Simulation summary

Q: What does HSE03 give for Tl2SCl4Br2 (I4/mmm) (on the lattice of Tl2SeCl4Br2)?
A: The computed band gap Eg is 2.43 eV.

Task: estimate the PBEsol+DMFT result for ReSnNb2Se8 (Cm) (uniaxially strained by +2.25% along [010], zero transverse strain).
Answer: computed band gap Eg 0.00 eV

Task: estimate the GGA-PBEsol result for SnIrZrLi (F-43m).
Answer: computed band gap Eg 1.51 eV

Q: What does HISS give for In3Cu4Ni4Au (P3m1) (at 3 gigapascals)?
A: The computed band gap Eg is 0.00 eV.

Task: estimate the HSE06 hybrid DFT result for Pt2TaSSe5 (P3m1).
Answer: computed band gap Eg 0.00 eV

Task: estimate the DFT-LDA result for C3Te2 (Cmce) (at 4 GPa).
Answer: computed band gap Eg 0.00 eV

Task: estimate the HSE06 hybrid DFT result for Ge2H7NS (Cc).
Answer: computed band gap Eg 3.90 eV

Task: estimate the DFT-LDA result for Pb2TiCaO6 (F-43m).
Answer: computed band gap Eg 2.04 eV

Task: estimate the r2SCAN meta-GGA result for CoLaSiP (P4/nmm).
Answer: computed band gap Eg 0.00 eV

Task: estimate the MS0 result for Zr3S4Te2 (P3m1) (at 3 GPa).
Answer: computed band gap Eg 0.00 eV

Task: estimate the HSE06 hybrid DFT result for SnTi3O (Pm-3m).
Answer: computed band gap Eg 0.00 eV

Task: estimate the r²SCANh result for PtSnS4 (P-4m2) (uniaxially strained by +3% along [001], zero transverse strain).
Answer: computed band gap Eg 2.23 eV